kesterite-type Ag2ZnGeS4, self-localized electron by r2SCAN (remark: no self-trapped carrier was found) -> E_ST 0.00 eV
triclinic C17H10AgF5N4O2 (P-1), hole self-trapping by r2SCAN+rVV10 -> E_ST 0.45 eV, level energy relative to the VBM (E − E_VBM) 0.94 eV, strain energy of the distorted lattice 0.49 eV, hopping barrier 0.23 eV
cubic ordered Mg0.125Cd0.875Te (F-43m), self-localized electron by r2SCAN+rVV10 (remark: no self-trapped carrier was found) -> E_ST 0.00 eV
MgGaF5 (C2221), self-trapped hole by r2SCAN -> E_ST 1.87 eV, level energy relative to the VBM (E − E_VBM) 4.24 eV, strain energy of the distorted lattice 2.37 eV, hopping barrier 0.38 eV
orthorhombic Ca4(CN2)N2 (Pnma), hole self-trapping by r2SCAN -> E_ST 0.31 eV, level energy relative to the VBM (E − E_VBM) 0.84 eV, strain energy of the distorted lattice 0.53 eV, hopping barrier 0.09 eV
calcio-olivine (Ca2SiO4), self-localized electron by r2SCAN -> E_ST 0.07 eV, energy level below the conduction band minimum 1.21 eV, strain energy of the distorted lattice 1.14 eV
BaSnSi3O9 (P-6c2), self-trapped electron by r2SCAN -> E_ST 0.31 eV, energy level below the conduction band minimum 2.04 eV, strain energy of the distorted lattice 1.73 eV, hopping barrier 0.31 eV
monoclinic SnSiSe3 (P21/c), hole self-trapping by r2SCAN+rVV10 (remark: no self-trapped carrier was found) -> E_ST 0.00 eV